Computed values

compound & symmetry & system & theory & remark & work function [eV] \\
\hline
Ni$_4$InSn$_6$(100) & I-42m, No. 121 & film thickness 10.1 Å & LDA & - & 4.61 \\
Ti$_4$NbN$_4$(100) & I4/m, No. 87 & film thickness 6.7 Å & PBEsol & - & 3.02 \\
InBiS & - & iodine replacing sulfur in a sheet, substituted fraction x = 1/12 & HSE06 & doubtful: a missing or small moment may come from starting with too little spin, or none & 3.78 \\
LaCu$_2$P$_2$(100) & P4/nmm, No. 129 & film thickness 8.4 Å & HSE06 & - & 4.01 \\
Ir$_4$Ni$_5$(110) & I4/mmm, No. 139 & film thickness 16.5 Å & r2SCAN & - & 5.22 \\
TiPd$_7$Cu$_4$(10-10) & P-3m1, No. 164 & film thickness 3.7 Å & r2SCAN+SOC & - & 4.71 \\
Sc$_6$Ga$_2$N(111) & Fm-3m, No. 225 & film thickness 20.1 Å & r2SCAN+rVV10 & - & 3.90 \\
Mg$_3$La$_4$Ge(110) & P4/mmm, No. 123 & film thickness 8.3 Å & PBEsol & - & 3.29 \\
Ru$_2$ZnAl$_3$(110) & P4/mmm, No. 123 & film thickness 8.8 Å & r2SCAN+SOC & - & 4.63 \\
TiCrMnAl & F-43m & (110) surface, 8.4 Å film & r2SCAN+rVV10 & doubtful & 4.48 \\
MgAg$_2$Cu(110) & Fm-3m, No. 225 & film thickness 8.9 Å & HSE12s & doubtful: the k-mesh, or the interpolation on it, may be too coarse & 4.01 \\
MnNi$_5$(100) & Cmmm, No. 65 & film thickness 5.2 Å & vdW-DF2 & - & 5.11 \\